CuPd(110) on KCl(110) (rock salt structure) by r2SCAN+rVV10 with HSE06 band edges → φBn 2.86 eV